With OFR2, we obtain for Ag3Sb2Sn2 in P-1, #2 a density of states within about 0.4 eV of the Fermi energy of 0.409 states/eV per atom.

With r2SCAN, we obtain for a Cl dopant on a S site (ClS) (site 3 of 3) in Ca6S5 in C2/m, #12 (1/15 substitution) a substitution energy of 1.00 eV.

With GAM, we obtain for a (010)-oriented CoGeSc2Si surface in C2/m, #12 (7.9 Å thin film) (remark: doubtful: it includes the strain energy of another functional's geometry) a surface formation energy of 2.13 J m-2.

Calculations on Co3GeMn2 in P-3m1, #164 with PBEsol+DMFT yield a largest paramagnetic-state d-shell local moment at long times of 3.360 μB and a highest instantaneous on-site magnetic moment of the d electrons of 3.555 μB.

With PET-MAD-S 1.6 (machine-learned potential), we obtain for SrPb2Te2Se in Immm a transverse elastic wave velocity in the polycrystal of 1.794 km/s and an elastic Debye temperature θD of 183.9 K.

With BLYP, we obtain for a Pd dopant on a Ni site (PdNi) in Ca3Ga3Ni in P-1, #2 (1/4 substitution) (remark: doubtful: it includes the strain energy of another functional's geometry) a substitution energy of -0.89 eV.

With HSE06, we obtain for neutral Ti on the Hf site (TiHf) in Al2HfTi in P4/mmm, #123 (32-atom host supercell) a density of states within about 0.4 eV of the Fermi energy of 0.560 states/eV per atom.

With r2SCAN, we obtain for Mg3Y2 in P4/mmm, #123 a lattice parameter a of 3.765 Å and a lattice constant c of 18.82 Å.

With BLYP+D3(BJ), we obtain for a (11-20)-oriented BiCl6Li2Rb surface in R-3, #148 (9.9 Å thin film) (remark: doubtful: it includes the strain energy of another functional's geometry) a surface formation energy of 0.40 J m-2.

Calculations on BiInS in C2/m, #12 with MS-PBEl yield a harmonic mean of the directional hole effective masses of 0.200 m0.

Calculations on a (11-20)-oriented CHf2Sb surface in P63/mmc, #194 (8.4 Å thin film) with rev-vdW-DF2 yield a workfunction of 4.28 eV.

Calculations on a Bi dopant on a Mn site (BiMn) in LaMn2NSi in Cmcm, #63 (1/12 substitution) with MVS (remark: not the ground state) yield a density of states within about 0.4 eV of the Fermi energy of 0.631 states/eV per atom, a spin polarisation in the vicinity of the Fermi level of 0.78 %, a total spin magnetic moment of the cell of 27.15 μB and a maximum local spin moment of 3.480 μB.

Calculations on a (100)-oriented Mo8NbTa2 surface in C2/m, #12 (7.8 Å thin film) with HSE06 yield a workfunction of 4.09 eV.

Calculations on a (110)-oriented AlCu2Ta surface in P4/mmm, #123 (4.0 Å thin film) with optB88-vdW (remark: doubtful: it includes the strain energy of another functional's geometry) yield a surface formation energy of 1.88 J m-2.

Calculations on Sn substituting for Ge (site 5 of 5) in Ge13Si in R3 (1 in 52) with HSE06 yield a substitution energy of 0.30 eV.

Calculations on a (010)-oriented InPd2RhSn2Y3 surface in Amm2, #38 (13.3 Å thin film) with SOGGA yield a workfunction of 3.37 eV.